According to r²SCAN+rVV10, rhombohedral HoB₃O₆ in R3̄, No. 148 (remark: 4f moments left out) has a net moment of a free layer of 0 μB per nm².

At the r²SCAN+rVV10 level, Ho2Te5O13 in P-1 (remark: 4f moments left out) shows a net moment of a free layer of 0 μB per nm².